Computed values

Compound  Functional  Specific resistance [fΩ m²]
Σ5 (210) symmetric tilt grain boundary in copper  r²SCAN (on a learned potential's structure)  0.1417